DFT-PBEsol run on 3C-carborundum (F-43m), +3% biaxial strain parallel to (001) finished: density ρ = 3.099 g cm⁻³, mean nearest-neighbor separation = 1.912 Å, shortest bond length from Si to its first coordination sphere = 1.912 Å, d_max from Si to its first coordination shell = 1.912 Å, strain perpendicular to the (001) plane = -2.197 %; vs lab value: unstrained SiC (β, cubic, F-43m): density 3.21 g/cm³ (theoretical)